Computed values

antipolar orthorhombic (Pbca) Hf0.5Zr0.5O2 co-doped with 3.12 cat.% Sr and 3.12 cat.% W, fully relaxed Hf15Zr15SrWO64 supercell, one special quasi-random structure by r2SCAN+rVV10 -> effective coordination number (ECN) of W 6.5, mean W bond length 1.981 Å, effective coordination number (ECN) of O 3.3, mean O bond length 2.132 Å